Computed values

r²SCAN predicts that a neutral vacant Sr site (16-fold site) in Sr3Pd8Au in C2/m, No. 12 (36-atom cell, from the pure elements) has a formation energy of 2.9 eV.